| Compound | Case | Functional | Remark | Bader charge of Ga (ground state) [e] | Bader charge of Ga (with the core hole, counting its charge) [e] |
|---|---|---|---|---|---|
| GaN(10-10) fully covered with Ga-NH2 and N-H groups (one NH2 per top Ga, one H per top N) | surface Ga atom (bonded to 3 N, and to N of the adsorbate; 1.8 Å below the adsorbate-free surface's top heavy atom) beside the adsorbed product of the step NH2* + aniline → NHPh* + NH3, coverage 1.01 per nm² | r2SCAN on r2SCAN+rVV10 geometries | the product may have lower forms | 1.65 | 1.98 |